Computed values

Formula  Space group  Theory  Formation energy [eV per atom]
tetragonal Y2Ir4GeSi3  P-4m2  r2SCAN  -1.1
CrRhPdPt  P4mm  r2SCAN  -0.2